First-principles data

Calculations on an unsupported 5-cation-layer HfO₂ (211) slab cleaved from the antipolar Pbca phase (reference cell for hkl: 10.0 × 5.2 × 5.0 Å, adsorbate loading per face: 3 HF per 89 Å²) with r2SCAN+rVV10 (remark: not checked against measurements) yield an avg. bond length (cation layer no. 1 from the surface, top/bottom avg.) of 2.117 Å, an avg. bond length (cation layer no. 2 from the surface, top/bottom avg.) of 2.132 Å and an avg. bond length (cation layer no. 3 from the surface, top/bottom avg.) of 2.132 Å.
With r2SCAN+rVV10, we obtain for an unsupported (10-10) slab of corundum-type α-Al₂O₃ (space group R-3c) containing 12 cation layers (orientation given for a 4.8 × 4.8 × 13.0 Å bulk cell, 2 × 2 nitrogen atoms replacing 2 × 3 oxygen atoms per 62 Å² cell on each face) (remark: not checked against measurements) an avg. bond length (cation layer no. 1 from the surface, top/bottom avg.) of 1.779 Å, an avg. bond length (cation layer no. 2 from the surface, top/bottom avg.) of 1.854 Å, an avg. bond length (cation layer no. 3 from the surface, top/bottom avg.) of 1.906 Å, an avg. bond length (cation layer no. 4 from the surface, top/bottom avg.) of 1.890 Å, an avg. bond length (cation layer no. 5 from the surface, top/bottom avg.) of 1.901 Å and an avg. bond length (cation layer no. 6 from the surface, top/bottom avg.) of 1.899 Å.